DFT results

r2SCAN gives rhombohedral Pr2Rh3Si (R-3m) an absorption of a small sphere in water (400 to 700 nm) of 14 μm²/μm³ and an absorption of a small sphere in water (700 to 1350 nm) of 4.4 μm²/μm³.
r2SCAN predicts that Rh4Zn2InSn (P4/mmm) has an absorption of a small sphere in water (400 to 700 nm) of 17 μm²/μm³ and an absorption of a small sphere in water (700 to 1350 nm) of 6.1 μm²/μm³.
r2SCAN gives Ni7GaBi2As2 (I4/mmm) an absorption of a small sphere in water (400 to 700 nm) of 17 μm²/μm³ and an absorption of a small sphere in water (700 to 1350 nm) of 3.2 μm²/μm³.
r2SCAN gives BaCa2MgAu4 (R-3m) an absorption of a small sphere in water (400 to 700 nm) of 28 μm²/μm³ and an absorption of a small sphere in water (700 to 1350 nm) of 4.8 μm²/μm³.
r2SCAN predicts that monoclinic Sc2RhGe2 (C2/m) has an absorption of a small sphere in water (400 to 700 nm) of 15 μm²/μm³ and an absorption of a small sphere in water (700 to 1350 nm) of 5.5 μm²/μm³.
r2SCAN+rVV10 predicts that tetragonal CsHgCl2 (I4/mmm) has an absorption of a small sphere in water (400 to 700 nm) of 14 μm²/μm³ and an absorption of a small sphere in water (700 to 1350 nm) of 3.7 μm²/μm³.
r2SCAN predicts that cubic Mn (manganese) (P4132) has an absorption of a small sphere in water (400 to 700 nm) of 14 μm²/μm³ and an absorption of a small sphere in water (700 to 1350 nm) of 4.4 μm²/μm³.
r2SCAN gives orthorhombic La2Pt2Ga (Cmmm) an absorption of a small sphere in water (400 to 700 nm) of 18 μm²/μm³ and an absorption of a small sphere in water (700 to 1350 nm) of 6.0 μm²/μm³.
r2SCAN predicts that tetragonal copper manganese arsenide has an absorption of a small sphere in water (400 to 700 nm) of 12 μm²/μm³ and an absorption of a small sphere in water (700 to 1350 nm) of 3.3 μm²/μm³.
r2SCAN predicts that tetragonal Zr2TiBi (P4/mmm) has an absorption of a small sphere in water (400 to 700 nm) of 11 μm²/μm³ and an absorption of a small sphere in water (700 to 1350 nm) of 3.6 μm²/μm³.
r2SCAN gives monoclinic Zr2CuGe2 (C2/m) an absorption of a small sphere in water (400 to 700 nm) of 13 μm²/μm³ and an absorption of a small sphere in water (700 to 1350 nm) of 5.1 μm²/μm³.
r2SCAN predicts that orthorhombic Sr2CuAu2 (Immm) has an absorption of a small sphere in water (400 to 700 nm) of 32 μm²/μm³ and an absorption of a small sphere in water (700 to 1350 nm) of 7.7 μm²/μm³.
r2SCAN predicts that orthorhombic W3Mo (Cmmm) has an absorption of a small sphere in water (400 to 700 nm) of 9.9 μm²/μm³ and an absorption of a small sphere in water (700 to 1350 nm) of 5.4 μm²/μm³.
r2SCAN predicts that Mg2Pt9Bi (P4/mmm) has an absorption of a small sphere in water (400 to 700 nm) of 11 μm²/μm³ and an absorption of a small sphere in water (700 to 1350 nm) of 3.3 μm²/μm³.
r2SCAN gives hexagonal ScPd3 (P63/mmc) an absorption of a small sphere in water (400 to 700 nm) of 9.6 μm²/μm³ and an absorption of a small sphere in water (700 to 1350 nm) of 5.1 μm²/μm³.
r2SCAN gives orthorhombic HfCu3 (Pmmn) an absorption of a small sphere in water (400 to 700 nm) of 17 μm²/μm³ and an absorption of a small sphere in water (700 to 1350 nm) of 5.5 μm²/μm³.
r2SCAN predicts that Zr2IrPt (Pmc21) has an absorption of a small sphere in water (400 to 700 nm) of 11 μm²/μm³ and an absorption of a small sphere in water (700 to 1350 nm) of 5.8 μm²/μm³.
r2SCAN gives tetragonal Ba5Mg4Ga (P4/mmm) an absorption of a small sphere in water (400 to 700 nm) of 29 μm²/μm³ and an absorption of a small sphere in water (700 to 1350 nm) of 9.8 μm²/μm³.
r2SCAN predicts that tetragonal Ni4IrGa5 (P4/mmm) has an absorption of a small sphere in water (400 to 700 nm) of 21 μm²/μm³ and an absorption of a small sphere in water (700 to 1350 nm) of 8.0 μm²/μm³.
r2SCAN predicts that tetragonal VFe2 (I4/mmm) has an absorption of a small sphere in water (400 to 700 nm) of 9.1 μm²/μm³ and an absorption of a small sphere in water (700 to 1350 nm) of 5.0 μm²/μm³.
r2SCAN gives tetragonal Pd4Cu3Ag (P4/mmm) an absorption of a small sphere in water (400 to 700 nm) of 20 μm²/μm³ and an absorption of a small sphere in water (700 to 1350 nm) of 5.3 μm²/μm³.
r2SCAN gives Cu15InAl4 (P4/mmm) an absorption of a small sphere in water (400 to 700 nm) of 24 μm²/μm³ and an absorption of a small sphere in water (700 to 1350 nm) of 0.79 μm²/μm³.
r2SCAN gives hexagonal Pd3Au2In3 (P63/mcm) an absorption of a small sphere in water (400 to 700 nm) of 25 μm²/μm³ and an absorption of a small sphere in water (700 to 1350 nm) of 3.7 μm²/μm³.
r2SCAN predicts that Sr2PtZn2 (C2/m) has an absorption of a small sphere in water (400 to 700 nm) of 31 μm²/μm³ and an absorption of a small sphere in water (700 to 1350 nm) of 7.4 μm²/μm³.